First-principles data

When PH3 adsorbed on Mo(110), with half a layer of O in threefold hollows (2×1) (coverage 0.89 per nm², intact) is calculated with RPBE, the shortest bond from adsorbate P to surface Mo is 2.55 Å.